Calculated properties

r2SCAN+rVV10 shifted to the HSE06 gap gives aluminum monotelluride (P-6m2, hexagonal) a theoretical E_onset − Eg of 1.23 eV, an optical absorption edge at 10 μm⁻¹ (direct transitions only) of 2.93 eV, an α at 589 nm (direct transitions only) of 0.00 per μm and a photovoltaic efficiency limit of a 0.5 μm film from direct optical transitions of 5.0 %.
r2SCAN+rVV10 shifted to the HSE06 gap gives K4Pu3SbS8 (R-3m, rhombohedral) a theoretical E_onset − Eg of 0.14 eV, an optical absorption edge at 10 μm⁻¹ (direct transitions only) of 3.20 eV, an α at 589 nm (direct transitions only) of 0.00 per μm and a photovoltaic efficiency limit of a 0.5 μm film from direct optical transitions of 10.5 %.
r2SCAN+U shifted to the HSE06 gap predicts that Sr5Ti5O13 (P-1) has a theoretical E_onset − Eg of 0.27 eV, an optical absorption edge at 10 μm⁻¹ (direct transitions only) of 1.68 eV, an α at 589 nm (direct transitions only) of 15 per μm and a photovoltaic efficiency limit of a 0.5 μm film from direct optical transitions of 20.2 %.
r2SCAN shifted to the HSE06 gap predicts that YWN3 (Ama2, orthorhombic) has a theoretical E_onset − Eg of 0.31 eV, an optical absorption edge at 10 μm⁻¹ (direct transitions only) of 3.46 eV, an α at 589 nm (direct transitions only) of 0.00 per μm and a photovoltaic efficiency limit of a 0.5 μm film from direct optical transitions of 6.1 %.